Computed values

tetragonal Fe2Al3 (space group I4/mmm) / r2SCAN / bulk modulus B 123 GPa
monoclinic Hf2Zn2GeSi(112) (space group C2/m) / r2SCAN / E_vac − EF 4.41 eV
cubic TlBaHfTaO6 (space group F-43m) / G₀W₀@r²SCAN, before the exciton / calculated QP gap Eg (G₀W₀, no e–h interaction) 3.54 eV
hexagonal In8W7Se14S8 (space group P-6), elements: metals / r2SCAN / formation energy of the most stable exchange antisite pair 8.50 eV